Calculated properties

Formula	Symmetry	System	measured	Theory	Remark	Result
Cu6TiMoSe8	P-42m	-	-	r²SCAN	without LO-TO splitting	highest Γ-point phonon frequency 345 cm^-1
MgScGaS₄ (magnesium scandium gallium sulfide)	Pnma	2p core orbital of sulfur, reference: 2H-TaS2, in space group 194	-	r²SCAN	-	core-electron binding energy (CEBE) measured from the VB top 160.44 eV; XPS chemical shift -0.37 eV; core-level shift in the initial-state approximation -1.18 eV; core-hole screening contribution to the binding energy shift 0.81 eV
Nb₂O₅ (niobium oxide)	C2	-	Nb2O5 (H, P2/m): highest zone-centre phonon 995 cm⁻¹ (298 K)	r²SCAN	has imaginary modes; without LO-TO splitting	highest Γ-point phonon frequency 759 cm^-1
TlCl	Cmcm	-	-	r2SCAN+rVV10	-	averaged Tl self-IFC 30 N/m; averaged Cl self-IFC 28 N/m
NaCaSiO₃(OH)	P2₁	calculated at 300 K	-	r²SCAN	-	wavenumber below which modes carry 50% of the heat in a polycrystal with 100 nm grains 106 cm^-1; wavenumber below which modes carry 90% of the heat in a polycrystal with 100 nm grains 286 cm^-1
MgSnTeO₆	P321	conduction electrons	-	r2SCAN with spin–orbit coupling	-	peak τ-scaled power factor σS²/τ at room temperature 2.4 ×10¹⁰ W/(m K² s); peak τ-scaled power factor σS²/τ at 600 K 6.5 ×10¹⁰ W/(m K² s); peak τ-scaled power factor σS²/τ at 900 K 12 ×10¹⁰ W/(m K² s)
Ba2VN3	Cmce	-	-	r²SCAN	-	largest phonon frequency in the Brillouin zone 913 cm^-1; mean phonon frequency 311 cm^-1; Debye temperature from the first moment of the phonon density of states 596 K; widest phononic band gap 160 cm^-1; vibrational energy at 0 K 57.8 meV/atom; c_V(298 K) 0.326 J/g·K
YRhTe (yttrium rhodium telluride)	F4̄3m	-	-	r²SCAN	-	averaged Y self-IFC 142 N/m; averaged Rh self-IFC 96 N/m; averaged Te self-IFC 129 N/m